DFT results

RbNaGe2H6 (space group Pm) by LDA -> volume 14.5 A^3/atom